Calculated properties

1. tetragonal Fe2Ge (space group I4/mmm, #139), (110) facet, 10.8 Å thick film: r2SCAN DOS near E_F (about ±0.2 eV) 0.497 states/eV per atom, spin polarization ratio near the Fermi energy -37.92 %, largest local magnetic moment (spin contribution) 2.841 Bohr magnetons
2. LuFe4Ge2 (space group P42/mnm), (100) surface, 10.5 Å film: r2SCAN DOS near E_F (about ±0.2 eV) 0.809 states/eV per atom, spin polarization ratio near the Fermi energy -17.98 %, largest local magnetic moment (spin contribution) 2.691 Bohr magnetons
3. Mg2CuAl (space group P63/mmc): r²SCAN-L DOS near E_F (about ±0.2 eV) 0.260 states/eV per atom
4. orthorhombic Fe3Al2 (space group Fdd2, #43), (100) facet, 8.6 Å thick film: PBEsol (remark: doubtful: the cells may differ in a second way, such as a distortion that only some of them made, so their differences needn't come from the stated change) DOS near E_F (about ±0.2 eV) 0.917 states/eV per atom, spin polarization ratio near the Fermi energy -30.40 %, largest local magnetic moment (spin contribution) 2.194 Bohr magnetons
5. tetragonal Ti2NbCN2 (space group I4mm, #107), (100) facet, 6.1 Å thick film: BLYP DOS near E_F (about ±0.2 eV) 0.553 states/eV per atom
6. wolframite-type FeMoO4 (space group P2/c, #13), (110) facet, 7.1 Å thick film: r2SCAN (remark: doubtful) DOS near E_F (about ±0.2 eV) 0.377 states/eV per atom, spin polarization ratio near the Fermi energy -67.93 %, largest local magnetic moment (spin contribution) 3.849 Bohr magnetons
7. orthorhombic MnNi5 (space group Cmmm, #65), (010) facet, 15.7 Å thick film: HSE06 DOS near E_F (about ±0.2 eV) 0.265 states/eV per atom, spin polarization ratio near the Fermi energy -19.52 %, largest local magnetic moment (spin contribution) 3.856 Bohr magnetons
8. Ca3PdCu (space group P21/m), (010) surface, 6.3 Å film: r²SCAN+SOC DOS near E_F (about ±0.2 eV) 0.605 states/eV per atom